First-principles data

1. Ag₂ZnAlSe₄ (I4̄): r²SCAN+rVV10 rigidity modulus 12.8 GPa, E-modulus 35.8 GPa, lateral contraction ratio ν 0.40, density 5.38 g cm⁻³, bulk modulus B 60.8 GPa, elastic anisotropy (universal index) 1.3
2. Hf₂FeIr₉ (P4/mmm): DFT (r2SCAN) rigidity modulus 161 GPa, E-modulus 410 GPa, lateral contraction ratio ν 0.27, density 20 g cm⁻³, bulk modulus B 302 GPa, elastic anisotropy (universal index) 0.59
3. Ca₅Co₃Si₄O₁₆ (P1̄): r²SCAN+U rigidity modulus 51.5 GPa, E-modulus 134 GPa, lateral contraction ratio ν 0.30, density 3.51 g cm⁻³, bulk modulus B 110 GPa, elastic anisotropy (universal index) 0.20
4. Sr3AlN3 (P63/m): DFT (r2SCAN) rigidity modulus 37.5 GPa, E-modulus 93.9 GPa, lateral contraction ratio ν 0.25, density 4.10 g cm⁻³, bulk modulus B 61.5 GPa, elastic anisotropy (universal index) 0.09
5. La₆ScAg₅ (Cmmm): DFT (r2SCAN) rigidity modulus 15.8 GPa, E-modulus 42.9 GPa, lateral contraction ratio ν 0.35, density 6.95 g cm⁻³, bulk modulus B 49.3 GPa, elastic anisotropy (universal index) 0.44
6. LaNb₂Ge₂ (I4/mmm): DFT (r2SCAN) rigidity modulus 52.1 GPa, E-modulus 136 GPa, lateral contraction ratio ν 0.31, density 7.47 g cm⁻³, bulk modulus B 118 GPa, elastic anisotropy (universal index) 5.4
7. C21H25NO6 (P1): r²SCAN+rVV10 rigidity modulus 4.7 GPa, E-modulus 12.2 GPa, lateral contraction ratio ν 0.29, density 1.35 g cm⁻³, bulk modulus B 8.6 GPa, elastic anisotropy (universal index) 1.6
8. C₆H₁₁NO₄ (C2): r²SCAN+rVV10 rigidity modulus 10.4 GPa, E-modulus 26.1 GPa, lateral contraction ratio ν 0.25, density 1.50 g cm⁻³, bulk modulus B 14.2 GPa, elastic anisotropy (universal index) 1.9
9. Mg₂AuN (R3̄m): DFT (r2SCAN) rigidity modulus 39.4 GPa, E-modulus 104 GPa, lateral contraction ratio ν 0.32, density 7.46 g cm⁻³, bulk modulus B 94.1 GPa, elastic anisotropy (universal index) 0.48
10. C14H28MnN6O4S2 (P-1): r²SCAN+rVV10 rigidity modulus 6.7 GPa, E-modulus 17.5 GPa, lateral contraction ratio ν 0.30, density 1.49 g cm⁻³, bulk modulus B 13.8 GPa, elastic anisotropy (universal index) 3.3
11. Co2Pt3 (I4/mmm): DFT (r2SCAN) rigidity modulus 98.6 GPa, E-modulus 260 GPa, lateral contraction ratio ν 0.32, density 17 g cm⁻³, bulk modulus B 236 GPa, elastic anisotropy (universal index) 0.97
12. CoP (Pnma): DFT (r2SCAN) rigidity modulus 118 GPa, E-modulus 296 GPa, lateral contraction ratio ν 0.25, density 6.60 g cm⁻³, bulk modulus B 199 GPa, elastic anisotropy (universal index) 0.09; vs lab value: density 6.24 g/cm³ (MnP type)